## BaGa4Sb2O12 (space group I4/m), at 600 K
r2SCAN results
lattice thermal conductivity κL: 3.0 W/(m K)
lattice thermal conductivity without isotope scattering: 3.0 W/(m K)
lattice thermal conductivity κL for 100 nm grains: 2.5 W/(m K)
thermal diffusivity due to phonons: 0.96 mm²/s
isochoric heat capacity Cv: 3.15 MJ/(m³ K)
heat-capacity-weighted relative anharmonic linewidth (% of phonon frequency): 3.6

## MoSnInO6 (space group P42nm, #102)
r²SCAN+U results
maximum phonon frequency: 791 cm⁻¹
first moment of the normalized phonon density of states: 372 cm⁻¹
first-moment Debye temperature: 713 K
largest phonon band gap: 18 cm⁻¹
zero-point vibrational energy: 69.1 meV/atom
cv at 298 K: 0.397 J g⁻¹ K⁻¹

## Ni4B3 (space group C2/c, #15)
PBEsol results
transition temperature Tc calculated with μ* set to 0.10: 0.20 K
transition temperature Tc calculated with μ* set to 0.16: 0.00 K

## IrLi2Si3 (space group P63/mmc, #194)
PBEsol with spin–orbit coupling results
resistivity ρ at 300 K: 35 micro-ohm cm

## Zn2SiO4 (space group I-42m), electrons
r²SCAN with spin–orbit coupling results
thermopower S with 1e+18 carriers/cm³ at 600 K: -456 uV/K
thermopower S with 1e+19 carriers/cm³ at 600 K: -262 uV/K
thermopower S with 1e+20 carriers/cm³ at 600 K: -99 uV/K

## tr6-CaSi2
r²SCAN with spin–orbit coupling results
remark: The undoped crystal's own electrons and holes change the coefficient by 10 μV/K or more up to 10²¹ per cm³ at 300 K, up to 10²¹ at 600 K and up to 10²¹ at 900 K, and the second set's often at heavier doping and lower temperature too. Those values, of which some even have their sign reversed, hang on the overlap, and on giving electrons and holes the same relaxation time. r2SCAN can close a real gap. HSE06 gives these bands no gap
intrinsic σ/τ at 300 K: 140 ×10¹⁸ per Ω m s
intrinsic σ/τ at 600 K: 140 ×10¹⁸ per Ω m s
intrinsic σ/τ at 900 K: 140 ×10¹⁸ per Ω m s

## In3Co (space group P42/mnm, #136), temp. 300 K
r2SCAN results
cubic-to-harmonic force ratio in percent at classical thermal displacements: 19
4ph percentage of the scattering rate of heat-carrying modes: 11
off-diagonal contribution to lattice thermal conductivity in percent: 11

## brownmillerite AlMnSr2O5
r²SCAN+U results
mean atomic volume: 13 Å³ per atom

## ordered Cd0.5Zn0.5Te0.5Se0.5 (space group R3m, #160)
r²SCAN+rVV10 results
cv at 298 K: 0.250 J g⁻¹ K⁻¹

## h-MnLiBO3
r²SCAN+U results
convex hull distance ΔE_hull: 0.0 meV/atom
crystal density: 3.32 g/cm³

## Cu3AsSe2S2 (space group C2), electrons
r²SCAN with spin–orbit coupling results
remark: The undoped crystal's own electrons and holes change the coefficient by 10 μV/K or more up to 10²⁰ per cm³ at 300 K, up to 10²¹ at 600 K and up to 10²¹ at 900 K, and the second set's often at heavier doping and lower temperature too. Those values, of which some even have their sign reversed, hang on the overlap, and on giving electrons and holes the same relaxation time. r2SCAN can close a real gap. HSE06 gives these bands a gap of 0.21 eV
thermopower S with 1e+18 carriers/cm³ at 900 K: 49 uV/K
thermopower S with 1e+19 carriers/cm³ at 900 K: 49 uV/K
thermopower S with 1e+20 carriers/cm³ at 900 K: 43 uV/K
thermopower S with 1e+21 carriers/cm³ at 900 K: -24 uV/K

## BaSrCu2Se2F2 (space group P4mm)
r2SCAN results
root-mean-square displacement of Ba along one axis at 0 K: 0.038 Å
root-mean-square displacement of Sr along one axis at 0 K: 0.042 Å
root-mean-square displacement of Cu along one axis at 0 K: 0.063 Å
root-mean-square displacement of Se along one axis at 0 K: 0.045 Å
root-mean-square displacement of F along one axis at 0 K: 0.063 Å